DFT results

* Co2AlSi2 [P-3m1], (10-10) surface, 10.1 Å film: LDA calculated band-gap energy 0.00 eV